Simulation summary

Calculations on Al3 Ca1 Lu1 O7 (P2₁) with r²SCAN yield a hole mass 2° off the a-axis of 3.3 m0 and a m*_h,b of 25 m0.

Calculations on Ac2 Rb3 S6 Y1 (C2/m) with r2SCAN+rVV10 yield a hole mass 2° off the a-axis of 1.6 m0, a m*_h,b of 1.8 m0 and an effective mass of holes at 2° to the ab-plane normal of 4.9 m0.